Simulation summary

tetragonal TaTiCoIn (space group P4mm) by PBEsol -> volume 15.9 Å³/atom